Calculated properties

Formula	Space group	System	Functional	Result
Sn<sub>9</sub>Si<sub>7</sub>	P3m1	-1.5% biaxial strain parallel to (0001)	HSE06 hybrid DFT	calculated electronic band gap 0.00 eV
Ni5Cu	P-6m2	-	HISS	total magnetic moment per atom 0.71 μ_B/atom
Fe<sub>3</sub>As	Pm-3n	-	DFT (PBEsol)	average DOS within approximately ±0.2 eV of the Fermi level 0.671 states/eV per atom; electron spin polarization in an energy window around E<sub>F</sub> -32.46 %; VRH shear modulus G 86.20 GPa; E<sub>VRH</sub> 224.9 GPa; largest on-site spin moment 2.252 Bohr magnetons; energy relative to the Pm-3m phase -77.51 meV/atom
Nb3TeCl7	P3m1	-	SevenNet-l3i5+D3(BJ) (machine-learned potential)	VRH shear modulus G 10.43 GPa; E<sub>VRH</sub> 26.90 GPa; elastic stiffness c11 76.88 GPa; elastic stiffness c12 23.95 GPa; elastic stiffness c13 4.85 GPa; elastic stiffness c33 19.21 GPa
WMo<sub>2</sub>Te<sub>6</sub>	C2/m	+2.4% biaxial strain parallel to (001)	HISS	calculated electronic band gap 0.00 eV
Mo3Pt5	Pbam	-	BEEF-vdW	average DOS within approximately ±0.4 eV of the Fermi level 1.083 states/eV per atom; energy relative to the P4/mmm phase 94.66 meV/atom
H₄In₄Li₃Rb	Pm, #6	-	DFT (PBEsol)	average distance from the In site to the atoms in its nearest-neighbour shell 1.860 Å
AuAg<sub>8</sub>	I4/mmm	+1% biaxial strain parallel to (001)	r2SCAN meta-GGA	calculated electronic band gap 0.00 eV